First-principles data

r²SCAN predicts that Pt3SiY2 [Pmmn] has an E_f of -1.2 eV/atom.
r²SCAN gives AgCuF3 [P-1] an E_f of -1.6 eV/atom.
HSE06 gives HgK2SiTe4 [I-42m] an E_f of -0.6 eV/atom.
HSE06 predicts that B3LaO6 [P2_1] has an E_f of -2.9 eV/atom.
r²SCAN gives CrLi3S2 [F-43m] an E_f of -1.1 eV/atom.
r²SCAN+rVV10 predicts that Cs4CuO3 [Immm] has an E_f of -1.1 eV/atom.
r²SCAN gives Mn3NiSi4 [R3] (NSP calculation) an E_f of -0.3 eV/atom.
r²SCAN+rVV10 predicts that PtSnBr6 [R3] has an E_f of -0.5 eV/atom.
PBE predicts that Al6CoLa2 [Fm-3m] has an E_f of -0.5 eV/atom.
r²SCAN gives Cl3CsRbTl [I4/mmm] an E_f of -1.9 eV/atom.
r²SCAN+rVV10 gives Eu3I8Sn [P-3m1] an E_f of -1.5 eV/atom.
r²SCAN gives B5CV4 [Cmcm] an E_f of -0.8 eV/atom.
HSE06 gives Li3AuO3 [C2/m] an E_f of -1.3 eV/atom.
r²SCAN+U gives HfMnO3 [R-3c] an E_f of -3.1 eV/atom.
r²SCAN gives CMoTa [P2_1/c] an E_f of -0.4 eV/atom.
r²SCAN+rVV10 predicts that Br3ClCs2Pd [Amm2] has an E_f of -1.4 eV/atom.
r²SCAN predicts that AuCuLi2Te2 [P-4m2] has an E_f of -0.5 eV/atom.
r²SCAN+rVV10 predicts that LaO6TeV [P2_1] (NSP calculation) has an E_f of -2.5 eV/atom.
r²SCAN+rVV10 predicts that GaMnO6Sb2 [P-1] has an E_f of -1.8 eV/atom.
HSE06 predicts that BeCr12GeO21 [R3] has an E_f of -2.3 eV/atom.
r²SCAN predicts that BiF7Sr [C2/c] has an E_f of -2.8 eV/atom.
r²SCAN gives SrNb3O6 [P6322] (no spin) an E_f of -2.9 eV/atom.
r²SCAN gives As3LiPt3Ti2 [P3m1] an E_f of -0.8 eV/atom.
r²SCAN predicts that Fe3LiN [Pm-3m] has an E_f of 0.0 eV/atom.